cubic VPbO3 (Pm-3m, #221) was studied in mBEEF, where its reflectivity R(λ = 589 nm) equals 24.29 %, its refractive index at a wavelength of 589 nm equals 2.900, its k at 589 nm equals 0.334, its refractive index at a wavelength of 193 nm equals 2.093 and its k at 193 nm equals 1.653.

Within MACE-MPA-0 (machine-learned potential), WMnPbO6 (P312, #149) (in the unit cell of BaMnWO6) is found to have a bulk elastic modulus of 64 GPa.

Within HSE06 hybrid DFT, Mg2PbSe2Te (Immm, #71) (uniaxial strain ∥ [001]: +0.75%) is found to have a conduction-band effective mass of 0.30 mₑ.

SnInCuTe4 (I-4, #82) was studied in r2SCAN meta-GGA, where its mean atomic volume equals 33.2 Å³/atom.

Within GGA-PBEsol, Tl2Fe3Ti (P4/mmm, #123) is found to have a D(E) averaged from about 0.2 eV below to about 0.2 eV above E_F of 0.829 states/eV per atom, a spin polarisation in the vicinity of the Fermi level of -52.23 % and a largest atomic spin magnetic moment of 2.484 μ_B.

NiCr2Ge (P4/mmm, #123) was studied in GGA-PBEsol (remark: without LO-TO splitting), where its maximum zone-center phonon frequency (no LO-TO splitting) equals 315 1/cm.

WZr4Ge3 (I4/mcm, #140) was studied in r2SCAN meta-GGA, where its D(E) averaged from about 0.4 eV below to about 0.4 eV above E_F equals 0.528 states/eV per atom.

Within r²SCAN+D3(BJ), Sb4SSe3Te2 (R3m, #160) is found to have a ΔH_f of -0.21 eV/atom.

Within PET-OMat-S (machine-learned potential), MgCd3Ga5 (Fmm2) (+3.6% shear strain between [100] and [001]) is found to have an elastic strain energy of 0.564 meV/atom and a τ of 0.225 GPa.

Within r2SCAN meta-GGA, CoRu3NbHf3 (Amm2, #38) is found to have a computed band-gap energy of 0.00 eV.

PNO2F6 (C2/m, #12) (-1% (001) biaxial strain) was studied in BLYP+D3(BJ), where its mean atomic volume equals 11.0 Å³/atom.

Within GGA-PBEsol, Sc6N (P-31m, #162) is found to have a ΔH_f of -0.53 eV/atom.

Within PET-OMat-S (machine-learned potential), Gd2Au2In (P4/mbm) is found to have a G_H of 21.97 GPa, a Hill-averaged Young's modulus of 59.58 GPa, an elastic constant C11 of 89.74 GPa, an elastic constant C12 of 62.54 GPa, an elastic constant C13 of 58.88 GPa and an elastic constant C33 of 82.34 GPa.

cubic perovskite NbSrO3 (Pm-3m, #221) was studied in rSCAN, where its D(E) averaged from about 0.2 eV below to about 0.2 eV above E_F equals 0.243 states/eV per atom.

Within PET-MAD-S 1.6+D3(BJ) (machine-learned potential), BiSb3S2Se2Te2 (Pm) (-1.2% uniaxial strain along [100]) is found to have a mean atomic volume of 29.0 Å³/atom.

Bi4Au3AgO8 (Imm2, #44) was studied in GGA-PBEsol, where its conduction-band effective mass equals 0.33 mₑ.